DFT (r2SCAN) predicts that Ta2PdO7 [C2/c, #15] has a magnetic moment of 0.00 μB/atom. DFT (r2SCAN) predicts that V2K2O5 [Pbam, #55] has a formation energy of -2.40 eV/atom. DFT (r2SCAN) gives the (100) facet of Al3RuGe2 [Pbcn, #60] a surface energy of 1.37 J/m2. DFT (r2SCAN) predicts that the (041) facet of Sn6NiDy2 [Cmmm, #65] (without spin polarization) has a work function of 3.97 eV. DFT (r2SCAN) predicts that GaLu3Ca2Si2O12 [I41/acd, #142] has a formation energy of -3.35 eV/atom. vdW-DF-cx gives the (010) facet of YTe3 (yttrium tritelluride) [Cmcm, #63] a work function of 4.89 eV. r²SCAN+rVV10 gives InTlTeSe4 [I-4, #82] a shear modulus of 16 GPa and a Young's modulus of 40 GPa. DD-RSH-CAM with spin-orbit coupling gives RbF (rubidium fluoride) [P63/mmc, #194] a theoretical band gap of 11.75 eV. As measured, RbF (Fm-3m) has a band gap of 10.0 eV (approximate value). r²SCAN+rVV10 gives the (02-21) facet of TiTl8O6 [R-3, #148] (remark: perhaps lowered by a distortion) a surface energy of 0.33 J/m2. DFT (r2SCAN) gives AlN [Pm-3n] a shear modulus of 81 GPa and a Young's modulus of 211 GPa. In experiments on AlN (P63mc), the shear modulus is 130.8 GPa and the Young's modulus is 345 GPa (298 K). r²SCAN+rVV10 gives a H_i center in BiLuNa2Te4 [Imma, #74] a binding energy of one added H atom of -1.58 eV, a volume that one added H atom takes up of 3.0 Å³ and a change of the cell's net moment with one H atom added of 0.00 μB. DFT (r2SCAN) predicts that the (011) surface of TiFeCo [Imma] has a surface energy of 2.60 J/m2. r²SCAN+rVV10 gives DyLiO2 [Pnma, #62] a density of 6.81 g/cm³ and an energy above competing phases of -11 meV/atom. DFT (r2SCAN) gives In6IrRh [Cmmm, #65] a shear modulus of 51 GPa and a Young's modulus of 129 GPa. DFT (r2SCAN) gives Tm6Ta5C11 [C2/m] a bulk modulus of 220 GPa. DFT (r2SCAN) predicts that the (331) surface of HgPb3 [Pm-3m] has a surface energy of 0.36 J/m2.